According to PBEsol on rescaled r2SCAN geometries, a free-standing (010) slab, 0.93 nm thick, of orthorhombic RhSi (Pnma) (6 atomic layers, 300 K, current along [100]) (remark: not checked against measurements) has a ballistic conductance per unit width G/W of 3.11 G₀/nm, a conductance per unit cross-section in the ballistic limit of 0.261 ×10¹⁵ S/m², a specific ballistic conductance (G/A) divided by its bulk value of 2.18 and a bulk-normalized conductivity (CRTA, same τ as bulk) of 3.71.
According to r2SCAN meta-GGA, a free-standing (100) slab, 1.35 nm thick, of cubic HfN (Fm-3m) (6 atomic layers, 300 K, current along [011]) (remark: not checked against measurements) has a G_ball/W (ΔE_F = -0.2 eV) of 15.8 G₀/nm, a G_ball/W (ΔE_F = -0.1 eV) of 15.7 G₀/nm, a G_ball/W (ΔE_F = +0.1 eV) of 16.0 G₀/nm and a G_ball/W (ΔE_F = +0.2 eV) of 16.2 G₀/nm.
At the PBEsol + non-self-consistent spin-orbit coupling on rescaled r2SCAN geometries level, a free-standing (001) slab, 0.61 nm thick, of orthorhombic PdSi (Pnma) (8 atomic layers, both faces Si-terminated and cut 0.73 Å above the next Pd layer, 300 K, current along [010]) (remark: not checked against measurements) shows a ballistic conductance per unit width G/W of 5.72 G₀/nm, a conductance per unit cross-section in the ballistic limit of 0.726 ×10¹⁵ S/m², a specific ballistic conductance (G/A) divided by its bulk value of 1.47 and a bulk-normalized conductivity (CRTA, same τ as bulk) of 1.30.
According to r2SCAN meta-GGA, a free-standing 0.55 nm thick (001) film of HfSi2 (Cmcm) (3 atomic layers, 300 K, current along [100]) (remark: not checked against measurements) has a G_ball/W (ΔE_F = -0.2 eV) of 4.81 G₀/nm, a G_ball/W (ΔE_F = -0.1 eV) of 5.00 G₀/nm, a G_ball/W (ΔE_F = +0.1 eV) of 5.90 G₀/nm and a G_ball/W (ΔE_F = +0.2 eV) of 5.57 G₀/nm.
At the PBEsol on rescaled r2SCAN geometries level, a free-standing (100) slab, 1.18 nm thick, of cubic Mo3Al (Pm-3n) (9 atomic layers, both faces Al/Mo-terminated, 300 K, current along the less conductive in-plane <100> axis) (remark: not checked against measurements) shows a ballistic conductance per unit width G/W of 8.95 G₀/nm, a conductance per unit cross-section in the ballistic limit of 0.593 ×10¹⁵ S/m², a specific ballistic conductance (G/A) divided by its bulk value of 1.07 and a bulk-normalized conductivity (CRTA, same τ as bulk) of 0.735.
At the PBEsol + non-self-consistent spin-orbit coupling on rescaled r2SCAN geometries level, a free-standing (001) slab, 1.29 nm thick, of tetragonal Pt2Si (I4/mmm) (9 atomic layers, both faces Si-terminated, 300 K, current along [010]) (remark: not checked against measurements) shows a G_ball/W (ΔE_F = -0.2 eV) of 6.86 G₀/nm, a G_ball/W (ΔE_F = -0.1 eV) of 6.38 G₀/nm, a G_ball/W (ΔE_F = +0.1 eV) of 5.89 G₀/nm and a G_ball/W (ΔE_F = +0.2 eV) of 6.06 G₀/nm.
According to PBEsol + non-self-consistent spin-orbit coupling on rescaled r2SCAN geometries, a free-standing (111) slab, 1.93 nm thick, of cubic TaC (Fm-3m) (15 atomic layers, both faces Ta-terminated, 300 K, current along [1-21]) (remark: not checked against measurements) has a ballistic conductance per unit width G/W of 13.0 G₀/nm, a conductance per unit cross-section in the ballistic limit of 0.522 ×10¹⁵ S/m², a specific ballistic conductance (G/A) divided by its bulk value of 0.470 and a bulk-normalized conductivity (CRTA, same τ as bulk) of 0.257.
At the r2SCAN meta-GGA level, a free-standing (110) slab, 0.66 nm thick, of tetragonal Os2Al3 (I4/mmm) (3 atomic layers, 300 K, current along [1-10]) (remark: not checked against measurements) shows a G_ball/W (ΔE_F = -0.2 eV) of 5.79 G₀/nm, a G_ball/W (ΔE_F = -0.1 eV) of 6.77 G₀/nm, a G_ball/W (ΔE_F = +0.1 eV) of 6.20 G₀/nm and a G_ball/W (ΔE_F = +0.2 eV) of 5.41 G₀/nm.
According to RPBE on rescaled r2SCAN geometries, a free-standing 1.13 nm thick (10-11) film of NbSi2 (P6222) (29 atomic layers, both faces Si-terminated and cut 0.67 Å above the next Si layer, 300 K, current along [11-2-3]) (remark: not checked against measurements; partly reconstructed from the ideal cut) has a ballistic conductance per unit width G/W of 3.50 G₀/nm, a conductance per unit cross-section in the ballistic limit of 0.238 ×10¹⁵ S/m², a specific ballistic conductance (G/A) divided by its bulk value of 0.647 and a bulk-normalized conductivity (CRTA, same τ as bulk) of 0.315.
At the RPBE on rescaled r2SCAN geometries level, a free-standing 1.19 nm thick (111) film of Ag (Fm-3m) (5 atomic layers, with 6.9 Cl atoms/nm² adsorbed in an ordered layer on the top face, 300 K, current along [10-1]) (remark: not checked against measurements; the adsorbed atoms are so close that they probably repel and overlap) shows a G_ball/W (ΔE_F = -0.2 eV) of 10.2 G₀/nm, a G_ball/W (ΔE_F = -0.1 eV) of 9.96 G₀/nm, a G_ball/W (ΔE_F = +0.1 eV) of 9.73 G₀/nm and a G_ball/W (ΔE_F = +0.2 eV) of 9.33 G₀/nm.
According to DFT (PBEsol), a free-standing (111) slab, 0.2 nm thick, of cubic Ni (Fm-3m) (1 atomic layer, 300 K, current along [10-1]) (remark: not checked against measurements) has a ballistic conductance per unit width G/W of 7.38 G₀/nm, a conductance per unit cross-section in the ballistic limit of 2.86 ×10¹⁵ S/m², a specific ballistic conductance (G/A) divided by its bulk value of 1.50, a bulk-normalized conductivity (CRTA, same τ as bulk) of 2.02 and a majority-spin ballistic conductance fraction G_maj/(G_maj + G_min) of 23 %.
According to r2SCAN meta-GGA, a free-standing (001) slab, 1.83 nm thick, of orthorhombic ZrSi2 (Cmcm) (10 atomic layers, 300 K, current along [1-10]) (remark: not checked against measurements) has a ballistic conductance per unit width G/W of 4.25 G₀/nm, a conductance per unit cross-section in the ballistic limit of 0.180 ×10¹⁵ S/m², a specific ballistic conductance (G/A) divided by its bulk value of 0.796 and a bulk-normalized conductivity (CRTA, same τ as bulk) of 0.492.
According to r2SCAN meta-GGA, a free-standing (111) slab, 1.82 nm thick, of cubic Nb (Im-3m) (19 atomic layers, 300 K, current along [10-1]) (remark: not checked against measurements; magnetic here, unlike the bulk, perhaps spuriously; functionals differ widely on its moments) has a ballistic conductance per unit width G/W of 14.0 G₀/nm, a conductance per unit cross-section in the ballistic limit of 0.595 ×10¹⁵ S/m², a specific ballistic conductance (G/A) divided by its bulk value of 0.322, a bulk-normalized conductivity (CRTA, same τ as bulk) of 0.150 and a majority-spin ballistic conductance fraction G_maj/(G_maj + G_min) of 51 %.
According to RPBE on rescaled r2SCAN geometries, a free-standing (101) slab, 1.12 nm thick, of tetragonal CuAl2 (I4/mcm) (18 atomic layers, both faces Al-terminated and cut 0.34 Å above the next Cu layer, with 4.3 O atoms/nm² adsorbed in an ordered layer on the top face, 300 K, current along [1-1-1]) (remark: not checked against measurements) has a ballistic conductance per unit width G/W of 6.60 G₀/nm, a conductance per unit cross-section in the ballistic limit of 0.446 ×10¹⁵ S/m², a specific ballistic conductance (G/A) divided by its bulk value of 0.459 and a bulk-normalized conductivity (CRTA, same τ as bulk) of 0.246.
At the PBEsol on rescaled r2SCAN geometries level, a free-standing 0.68 nm thick (111) film of ScAl (Pm-3m) (7 atomic layers, both faces Al-terminated, 300 K, current along [1-21]) (remark: not checked against measurements) shows a ballistic conductance per unit width G/W of 3.50 G₀/nm, a conductance per unit cross-section in the ballistic limit of 0.401 ×10¹⁵ S/m², a specific ballistic conductance (G/A) divided by its bulk value of 1.06 and a bulk-normalized conductivity (CRTA, same τ as bulk) of 0.776.
At the PBEsol + non-self-consistent spin-orbit coupling level, a free-standing (111) slab, 0.68 nm thick, of cubic Pt (Fm-3m) (3 atomic layers, with 7.5 N atoms/nm² adsorbed in an ordered layer on the top face, 300 K, current along [1-21]) (remark: not checked against measurements) shows a ballistic conductance per unit width G/W of 8.31 G₀/nm, a conductance per unit cross-section in the ballistic limit of 0.949 ×10¹⁵ S/m², a specific ballistic conductance (G/A) divided by its bulk value of 0.535, a bulk-normalized conductivity (CRTA, same τ as bulk) of 0.395 and a ballistic conductance ratio G/G_clean (same crystallographic direction) of 0.609.
At the PBEsol on rescaled r2SCAN geometries level, a free-standing (110) slab, 0.85 nm thick, of cubic AuAl2 (Fm-3m) (4 atomic layers, 300 K, current along [1-10]) (remark: not checked against measurements) shows a ballistic conductance per unit width G/W of 7.62 G₀/nm, a conductance per unit cross-section in the ballistic limit of 0.695 ×10¹⁵ S/m², a specific ballistic conductance (G/A) divided by its bulk value of 0.969 and a bulk-normalized conductivity (CRTA, same τ as bulk) of 0.690.
At the r2SCAN meta-GGA level, a free-standing (111) slab, 3.07 nm thick, of cubic Al3Sc (Pm-3m) (13 atomic layers, with 3.5 F atoms/nm² adsorbed in an ordered layer on the top face, 300 K, current along [1-21]) (remark: not checked against measurements) shows a ballistic conductance per unit width G/W of 13.8 G₀/nm, a conductance per unit cross-section in the ballistic limit of 0.349 ×10¹⁵ S/m², a specific ballistic conductance (G/A) divided by its bulk value of 0.621, a bulk-normalized conductivity (CRTA, same τ as bulk) of 0.398 and a ballistic conductance ratio G/G_clean (same crystallographic direction) of 0.954.
According to PBEsol + non-self-consistent spin-orbit coupling on rescaled r2SCAN geometries, a free-standing (112) slab, 1.09 nm thick, of tetragonal NbP (I4_1md) (10 atomic layers, unlike faces with the top one Nb-terminated, with 3.4 Cl atoms/nm² adsorbed in an ordered layer on the top face, 300 K, current along [11-1]) (remark: not checked against measurements; functionals differ widely on its moments) has a G_ball/W (ΔE_F = -0.2 eV) of 1.96 G₀/nm, a G_ball/W (ΔE_F = -0.1 eV) of 2.24 G₀/nm, a G_ball/W (ΔE_F = +0.1 eV) of 2.76 G₀/nm and a G_ball/W (ΔE_F = +0.2 eV) of 2.62 G₀/nm.
According to RPBE on rescaled r2SCAN geometries, a free-standing (10-10) slab, 1.24 nm thick, of trigonal Ta2N (P-3m1) (14 atomic layers, both faces Ta-terminated and cut 0.89 Å above the next Ta layer, 300 K, current along [1-210]) (remark: not checked against measurements; functionals differ widely on its moments) has a ballistic conductance per unit width G/W of 9.49 G₀/nm, a conductance per unit cross-section in the ballistic limit of 0.586 ×10¹⁵ S/m², a specific ballistic conductance (G/A) divided by its bulk value of 0.863 and a bulk-normalized conductivity (CRTA, same τ as bulk) of 0.422.
According to RPBE on rescaled r2SCAN geometries, a free-standing 0.23 nm thick (112) film of Al3Hf (I4/mmm) (D022 structure, 1 atomic layer, 300 K, current along [11-1]) (remark: not checked against measurements; the relaxation wasn't fully converged; functionals differ widely on its moments) has a ballistic conductance per unit width G/W of 3.01 G₀/nm, a conductance per unit cross-section in the ballistic limit of 0.981 ×10¹⁵ S/m², a specific ballistic conductance (G/A) divided by its bulk value of 2.07 and a bulk-normalized conductivity (CRTA, same τ as bulk) of 1.77.
According to DFT (PBEsol), a free-standing (0001) slab, 1.19 nm thick, of hexagonal Co (P6_3/mmc) (6 atomic layers, with 9.6 O atoms/nm² adsorbed in an ordered layer on the top face, 300 K, current along [11-20]) (remark: not checked against measurements) has a ballistic conductance per unit width G/W of 13.4 G₀/nm, a conductance per unit cross-section in the ballistic limit of 0.873 ×10¹⁵ S/m², a specific ballistic conductance (G/A) divided by its bulk value of 0.782, a bulk-normalized conductivity (CRTA, same τ as bulk) of 0.572 and a majority-spin ballistic conductance fraction G_maj/(G_maj + G_min) of 39 %.
According to r2SCAN meta-GGA, a free-standing (0001) slab, 1.31 nm thick, of hexagonal TaSi2 (P6_222) (6 atomic layers, 300 K, current along [11-20]) (remark: not checked against measurements) has a G_ball/W (ΔE_F = -0.2 eV) of 10.2 G₀/nm, a G_ball/W (ΔE_F = -0.1 eV) of 9.62 G₀/nm, a G_ball/W (ΔE_F = +0.1 eV) of 9.35 G₀/nm and a G_ball/W (ΔE_F = +0.2 eV) of 8.91 G₀/nm.
According to PBEsol + non-self-consistent spin-orbit coupling on rescaled r2SCAN geometries, a free-standing (111) slab, 0.64 nm thick, of cubic Nb3Al (Pm-3n) (9 atomic layers, both faces Al-terminated, 300 K, current along [1-21]) (remark: not checked against measurements) has a G_ball/W (ΔE_F = -0.2 eV) of 3.51 G₀/nm, a G_ball/W (ΔE_F = -0.1 eV) of 3.41 G₀/nm, a G_ball/W (ΔE_F = +0.1 eV) of 2.49 G₀/nm and a G_ball/W (ΔE_F = +0.2 eV) of 2.06 G₀/nm.
According to RPBE on rescaled r2SCAN geometries, a free-standing 0.5 nm thick (100) film of Al2Sc (Fd-3m) (5 atomic layers, both faces Al-terminated, 300 K, current along the more conductive in-plane <110> axis) (remark: not checked against measurements) has a ballistic conductance per unit width G/W of 3.50 G₀/nm, a conductance per unit cross-section in the ballistic limit of 0.532 ×10¹⁵ S/m², a specific ballistic conductance (G/A) divided by its bulk value of 0.998 and a bulk-normalized conductivity (CRTA, same τ as bulk) of 1.61.
According to PBEsol on rescaled r2SCAN geometries, a free-standing (111) slab, 0.69 nm thick, of cubic Al (Fm-3m) (3 atomic layers, 300 K, current along [1-21]) (remark: not checked against measurements) has a G_ball/W (ΔE_F = -0.1 eV) of 11.6 G₀/nm.
At the r2SCAN meta-GGA level, a free-standing (11-20) slab, 0.68 nm thick, of hexagonal Ru (P6_3/mmc) (5 atomic layers, with 5 N atoms/nm² adsorbed in an ordered layer on the top face, 300 K, current along [0001]) (remark: not checked against measurements; magnetic here, unlike the bulk, perhaps spuriously; functionals differ widely on its moments) shows a ballistic conductance per unit width G/W of 8.49 G₀/nm, a conductance per unit cross-section in the ballistic limit of 0.971 ×10¹⁵ S/m², a specific ballistic conductance (G/A) divided by its bulk value of 0.578, a bulk-normalized conductivity (CRTA, same τ as bulk) of 0.224, a majority-spin ballistic conductance fraction G_maj/(G_maj + G_min) of 55 % and a ballistic conductance ratio G/G_clean (same crystallographic direction) of 0.875.
At the RPBE on rescaled r2SCAN geometries level, a free-standing (0001) slab, 1.39 nm thick, of hexagonal Ti (P6_3/mmc) (6 atomic layers, 300 K, current along [1-100]) (remark: not checked against measurements; functionals differ widely on its moments) shows a ballistic conductance per unit width G/W of 11.3 G₀/nm, a conductance per unit cross-section in the ballistic limit of 0.622 ×10¹⁵ S/m², a specific ballistic conductance (G/A) divided by its bulk value of 1.03, a bulk-normalized conductivity (CRTA, same τ as bulk) of 0.830 and a majority-spin ballistic conductance fraction G_maj/(G_maj + G_min) of 51 %.
According to RPBE on rescaled r2SCAN geometries, a free-standing (10-10) slab, 1.19 nm thick, of hexagonal Re (P6_3/mmc) (10 atomic layers, both faces Re-terminated and cut 0.80 Å above the next layer, 300 K, current along [1-210]) (remark: not checked against measurements) has a ballistic conductance per unit width G/W of 17.2 G₀/nm, a conductance per unit cross-section in the ballistic limit of 1.10 ×10¹⁵ S/m², a specific ballistic conductance (G/A) divided by its bulk value of 1.00 and a bulk-normalized conductivity (CRTA, same τ as bulk) of 0.830.
At the RPBE on rescaled r2SCAN geometries level, a free-standing (10-10) slab, 1.11 nm thick, of trigonal Ni2Al3 (P-3m1) (10 atomic layers, both faces Al-terminated, 300 K, current along [1-210]) (remark: not checked against measurements) shows a ballistic conductance per unit width G/W of 6.82 G₀/nm, a conductance per unit cross-section in the ballistic limit of 0.469 ×10¹⁵ S/m², a specific ballistic conductance (G/A) divided by its bulk value of 0.814 and a bulk-normalized conductivity (CRTA, same τ as bulk) of 0.751.
At the RPBE on rescaled r2SCAN geometries level, a free-standing (0001) slab, 3.11 nm thick, of trigonal Pt2Al3 (P-3m1) (30 atomic layers, both faces Al-terminated and cut 0.97 Å above the next Pt layer, 300 K, current along [1-100]) (remark: not checked against measurements) shows a G_ball/W (ΔE_F = -0.2 eV) of 20.2 G₀/nm, a G_ball/W (ΔE_F = -0.1 eV) of 19.9 G₀/nm, a G_ball/W (ΔE_F = +0.1 eV) of 17.3 G₀/nm and a G_ball/W (ΔE_F = +0.2 eV) of 16.0 G₀/nm.
At the PBEsol + non-self-consistent spin-orbit coupling on rescaled r2SCAN geometries level, a free-standing (111) slab, 3.95 nm thick, of cubic Rh (Fm-3m) (18 atomic layers, 300 K, current along [10-1]) (remark: not checked against measurements; functionals differ widely on its moments) shows a G_ball/W (ΔE_F = -0.2 eV) of 96.6 G₀/nm, a G_ball/W (ΔE_F = -0.1 eV) of 93.9 G₀/nm, a G_ball/W (ΔE_F = +0.1 eV) of 93.6 G₀/nm and a G_ball/W (ΔE_F = +0.2 eV) of 94.4 G₀/nm.